{"formula": "NaGeP", "sg": "R3m", "xc": "LDA", "elastic constant C13 [GPa]": 18.07, "elastic constant C33 [GPa]": 68.40, "elastic constant C44 [GPa]": 17.37, "Poisson's ratio (Hill)": 0.233, "polycrystalline longitudinal sound velocity [km s⁻¹]": 4.973, "isotropic aggregate VS [km s⁻¹]": 2.933}
{"formula": "silver aluminum sulfide AgAlS2", "sg": "P3m1, no. 156", "case": "biaxially strained by -2.4% in the (11-20) plane, cell otherwise fixed", "experimental value": "unstrained AgAlS2 (chalcopyrite, I-42d): band gap = 3.13 eV", "xc": "r2SCAN", "calculated electronic band gap [eV]": 2.3}